MgZr8 (I4/mmm) | r2SCAN meta-GGA | bulk modulus: 81 GPa